| formula | space group | system | method | strain energy per atom [meV/atom] | shear stress component [GPa] |
|---|---|---|---|---|---|
| intermetallic Cu4Zn | No. 187 | applied [0001]–[11-20] shear of +1.8% | PET-OMAD-S (machine-learned potential) | 0.534 | 0.804 |